Calculated properties

Crystal; Space group; Functional; me* [m_0]
Li2ZnSiGeO6; P2, monoclinic; r²SCAN; 0.49